First-principles data

Q: What does HISS give for an As_2O≡Ga• centre near the interface of Al$_{2}$O$_{3}$ on Ga-terminated GaAs(001) (0.8 Å into the GaAs from interface 1, the upper cation-terminated (001) face of GaAs against Al2O3, total charge +1, reaction: Ga-H + H in a bond of the channel → bare Ga + H2) (remark: one path at one site in one model; the bonds that change differ from those named; not checked against measurements)?
A: The saddle-point energy referenced to the lone neutral dangling bond, a free H$_{2}$ molecule and a hole at the GaAs VBM is 0.23 eV and the final-state energy relative to the isolated neutral dangling bond, gas-phase H$_{2}$ and a hole at the GaAs VBM is -1.03 eV.